Simulation summary

We ran r²SCAN+rVV10 on a neutral vacancy on the O sublattice in CdTiTeO$_6$ (P312, no. 149) (27-atom supercell, referenced to the pure elements) and found that its formation energy is 2.90 eV.

When a neutral In-on-Ni antisite in LiZrNiIn (F-43m) (32-atom cell, from the pure elements) is calculated with MACE-MPA-0 (machine-learned potential), the formation energy is 1.40 eV.

We ran DFT-PBEsol on a neutral Ge vacancy (site 3 of 8) in SnGe4 (Cm) (30-atom cell, Ge-rich) (remark: doubtful: a label or description may not fit the structure that was computed) and found that its formation energy is 1.66 eV.

When a neutral Cd-on-Te antisite (next to 4 Cd) in Mg3Cd3Se4Te2 (P3m1) (48-atom cell, from the pure elements) is calculated with DFT (LDA) (remark: doubtful: it includes the strain energy of another functional's geometry), the formation energy is 2.84 eV.

We ran r²SCAN+rVV10 on a neutral Al antisite on the Pd site in Sr$_2$PdAl (R3m, no. 160) (28-atom supercell, referenced to the pure elements) (remark: doubtful: it includes the strain energy of another functional's geometry) and found that its formation energy is 1.09 eV.

We ran SevenNet-0 (machine-learned potential) on a neutral Pd self-interstitial in Ca$_2$Pd$_3$Sb$_4$ (I4/mmm, no. 139) (36-atom supercell, referenced to the pure elements) and found that its formation energy is -0.13 eV.

We ran DFT-r2SCAN on a neutral vacancy on the Zn sublattice in Ca$_4$ZnAl (P4/mmm, no. 123) (24-atom supercell, referenced to the pure elements) and found that its formation energy is 1.07 eV.

We ran r²SCAN+rVV10 on a neutral vacancy on the N sublattice in Hf$_3$MnN (Cmcm, no. 63) (30-atom supercell, referenced to the pure elements) and found that its formation energy is 4.09 eV.

When a neutral Sb vacancy (site 1 of 2) in In5AsSb4 (Cm) (30-atom cell, from the pure elements) is calculated with MS-B86bl (remark: doubtful: it includes the strain energy of another functional's geometry), the formation energy is 2.20 eV.

We ran DFT (LDA) on a neutral C self-interstitial in V$_4$C$_3$ (Cmmm, no. 65) (28-atom simulation cell, C-rich chemical potentials) (remark: doubtful: it includes the strain energy of another functional's geometry) and found that its formation energy is -1.10 eV.

We ran DFT-HSE06 on a neutral vacancy on the Zn sublattice in BaRh$_2$Zn (R3m, no. 160) (32-atom supercell, referenced to the pure elements) (remark: doubtful: it includes the strain energy of another functional's geometry) and found that its formation energy is 2.20 eV.

We ran DFT-r2SCAN on a neutral vacancy on the Cd sublattice (site 4 of 4) in Cd$_4$Zn$_4$S$_7$Te (Pm, no. 6) (32-atom supercell, referenced to the pure elements) and found that its formation energy is 3.65 eV.